| Formula | Space group | Functional | Remark | Volume [Å³ per atom] |
|---|---|---|---|---|
| scandium lanthanum selenide ScLaSe3 | P21/m, #11 | MACE-MPA-0 (machine-learned potential) | - | 27.8 |
| intermetallic TaIr2 | Cmmm, #65 | MACE-MPA-0 (machine-learned potential) | - | 15.4 |
| intermetallic La3IrNi2Zn3 | P-62m, #189 | r2SCAN | - | 20.2 |
| Ag4Hg2Sn2Se3S5 | P1, #1 | r2SCAN | - | 26.0 |
| intermetallic TiAgAl2 | I-4m2, #119 | PBEsol+SOC | - | 16.0 |
| NaGeF2Br | P21/m, #11 | PBEsol | doubtful: it relaxed to a cell whose proportions differ from the given one's by over 8% | 18.7 |
| strontium silver gallium sulfide SrAg2GaS4 | I-42m, #121 | MACE-MPA-0 (machine-learned potential) | - | 22.2 |
| RhNiAl | Fmmm | PBEsol | - | 14.8 |
| calcium cadmium iodide CaCdI4 | C2/m, #12 | rVV10 | - | 38.3 |
| copper silver rhodium iodide CuAgRhI6 | R3, #146 | LDA | - | 28.2 |
| V3Mn | Fm-3m | PBEsol | - | 12.2 |
| SrScCuTe3 | P21/m | HSE06 | - | 29.0 |